Calculated properties

Ce-doped t-ZrO$_2$ (P42/nmc, 12.5% Ce on cation sites), clamped to the polar phase's (111) plane at +2% biaxial strain, in its own lowest orientation, one quasi-random Zr28Ce4O64 cell by r2SCAN+rVV10 (remark: the tetragonal cell is distorted, and is tetragonal only on average) -> ECN of Ce 7.3, mean interatomic distance from Ce to its bonded neighbors 2.303 angstrom, ECN of Zr 6.3, mean interatomic distance from Zr to its bonded neighbors 2.147 angstrom, ECN of O 3.2, mean interatomic distance from O to its bonded neighbors 2.163 angstrom
tetragonal (P42/nmc) HfO2 with Ce on 37.5% of the cation sites, stress-free, one quasi-random Hf20Ce12O64 cell by r2SCAN+rVV10 (remark: the tetragonal cell is distorted, and is tetragonal only on average) -> ECN of Ce 7.5, mean interatomic distance from Ce to its bonded neighbors 2.310 angstrom, ECN of Hf 6.6, mean interatomic distance from Hf to its bonded neighbors 2.144 angstrom, ECN of O 3.4, mean interatomic distance from O to its bonded neighbors 2.195 angstrom
cerium-doped Hf$_{0.5}$Zr$_{0.5}$O$_2$, antipolar orthorhombic phase (Pbca), dopant concentration 6.25% of cation sites, clamped to the polar phase's (001) plane at 0% biaxial strain, in its own lowest orientation, one quasi-random Hf15Zr15Ce2O64 cell by r2SCAN+rVV10 -> ECN of Ce 6.8, mean interatomic distance from Ce to its bonded neighbors 2.261 angstrom, ECN of Hf 6.9, mean interatomic distance from Hf to its bonded neighbors 2.137 angstrom, ECN of Zr 6.8, mean interatomic distance from Zr to its bonded neighbors 2.150 angstrom
monoclinic (P21/c) ZrO2 with Ce on 6.25% of the cation sites, clamped to the polar phase's (001) plane at -3% biaxial strain, in its own lowest orientation, one quasi-random Zr30Ce2O64 cell by r2SCAN+rVV10 (remark: the monoclinic phase is strongly distorted) -> ECN of Ce 6.5, mean interatomic distance from Ce to its bonded neighbors 2.231 angstrom, ECN of Zr 6.5, mean interatomic distance from Zr to its bonded neighbors 2.117 angstrom, ECN of O 3.3, mean interatomic distance from O to its bonded neighbors 2.125 angstrom
Ce-doped t-HfO$_2$ (P42/nmc, 6.25% Ce on cation sites), clamped to the polar phase's (111) plane at +1% biaxial strain, in its own lowest orientation, one quasi-random Hf30Ce2O64 cell by r2SCAN+rVV10 (remark: the tetragonal cell is distorted, and is tetragonal only on average) -> ECN of Ce 7.5, mean interatomic distance from Ce to its bonded neighbors 2.298 angstrom, ECN of Hf 6.4, mean interatomic distance from Hf to its bonded neighbors 2.126 angstrom, ECN of O 3.2, mean interatomic distance from O to its bonded neighbors 2.135 angstrom
monoclinic (P21/c) Hf0.5Zr0.5O2 with Gd on 6.25% of the cation sites, Ce on 3.12% of the cation sites and compensating vacancies on 1.56% of the O sites, stress-free, one quasi-random Zr15Hf14Gd2CeO63 cell by r2SCAN+rVV10 -> ECN of Ce 6.3, mean interatomic distance from Ce to its bonded neighbors 2.255 angstrom, ECN of O 3.4, mean interatomic distance from O to its bonded neighbors 2.142 angstrom
monoclinic (P21/c) HfO2 with Ce on 12.5% of the cation sites, with the dopants clustered on neighbouring sites, stress-free, Hf28Ce4O64 cell by r2SCAN+rVV10 -> ECN of Ce 6.7, mean interatomic distance from Ce to its bonded neighbors 2.250 angstrom, ECN of Hf 6.7, mean interatomic distance from Hf to its bonded neighbors 2.132 angstrom, ECN of O 3.4, mean interatomic distance from O to its bonded neighbors 2.144 angstrom
Al,Ce-codoped t-Hf$_{0.5}$Zr$_{0.5}$O$_2$ (P42/nmc) with 6.25% Al and 3.12% Ce on the cation sublattice and 1.56% of O sites vacant for charge compensation, stress-free, one quasi-random Zr15Hf14Al2CeO63 cell by r2SCAN+rVV10 (remark: the tetragonal cell is distorted, and is tetragonal only on average) -> ECN of Ce 7.3, mean interatomic distance from Ce to its bonded neighbors 2.301 angstrom, ECN of O 3.1, mean interatomic distance from O to its bonded neighbors 2.109 angstrom
P21/c monoclinic Hf$_{0.5}$Zr$_{0.5}$O$_2$ with 6.25% Y and 3.12% Ce cation-site substitution and 1.56% compensating O-site vacancies, stress-free, one quasi-random Zr15Hf14Y2CeO63 cell by r2SCAN+rVV10 -> ECN of Ce 6.3, mean interatomic distance from Ce to its bonded neighbors 2.255 angstrom, ECN of O 3.4, mean interatomic distance from O to its bonded neighbors 2.141 angstrom
cerium-doped HfO$_2$, monoclinic P21/c polymorph, 9.38% cation-site doping, stress-free, one quasi-random Hf29Ce3O64 cell by r2SCAN+rVV10 -> ECN of Ce 6.7, mean interatomic distance from Ce to its bonded neighbors 2.248 angstrom, ECN of Hf 6.7, mean interatomic distance from Hf to its bonded neighbors 2.131 angstrom, ECN of O 3.4, mean interatomic distance from O to its bonded neighbors 2.140 angstrom
cerium-doped Hf$_{0.25}$Zr$_{0.75}$O$_2$, monoclinic P21/c polymorph, 3.12% cation-site doping, stress-free, one quasi-random Zr24Hf7CeO64 cell by r2SCAN+rVV10 -> ECN of Ce 6.7, mean interatomic distance from Ce to its bonded neighbors 2.249 angstrom, ECN of Zr 6.7, mean interatomic distance from Zr to its bonded neighbors 2.143 angstrom, ECN of Hf 6.7, mean interatomic distance from Hf to its bonded neighbors 2.131 angstrom
cerium-doped HfO$_2$, monoclinic P21/c polymorph, 3.12% cation-site doping, stress-free, one quasi-random Hf31CeO64 cell by r2SCAN+rVV10 -> ECN of Ce 6.7, mean interatomic distance from Ce to its bonded neighbors 2.244 angstrom, ECN of Hf 6.7, mean interatomic distance from Hf to its bonded neighbors 2.128 angstrom, ECN of O 3.4, mean interatomic distance from O to its bonded neighbors 2.131 angstrom
polar orthorhombic (Pca21) ZrO$_2$ with Ce on 25% of the cation sites, stress-free, one quasi-random Zr24Ce8O64 cell by r2SCAN+rVV10 (remark: the polar phase is strongly distorted) -> ECN of Ce 6.9, mean interatomic distance from Ce to its bonded neighbors 2.284 angstrom, ECN of Zr 6.6, mean interatomic distance from Zr to its bonded neighbors 2.152 angstrom, ECN of O 3.3, mean interatomic distance from O to its bonded neighbors 2.177 angstrom
cerium-doped Hf$_{0.5}$Zr$_{0.5}$O$_2$, antipolar orthorhombic phase (Pbca), dopant concentration 6.25% of cation sites, stress-free, one quasi-random Hf15Zr15Ce2O64 cell by r2SCAN+rVV10 -> ECN of Ce 6.8, mean interatomic distance from Ce to its bonded neighbors 2.263 angstrom, ECN of Hf 6.9, mean interatomic distance from Hf to its bonded neighbors 2.138 angstrom, ECN of Zr 6.8, mean interatomic distance from Zr to its bonded neighbors 2.151 angstrom
polar orthorhombic (Pca21) ZrO$_2$ with Ce on 18.8% of the cation sites, stress-free, one quasi-random Zr26Ce6O64 cell by r2SCAN+rVV10 -> ECN of Ce 6.8, mean interatomic distance from Ce to its bonded neighbors 2.277 angstrom, ECN of Zr 6.7, mean interatomic distance from Zr to its bonded neighbors 2.151 angstrom, ECN of O 3.3, mean interatomic distance from O to its bonded neighbors 2.168 angstrom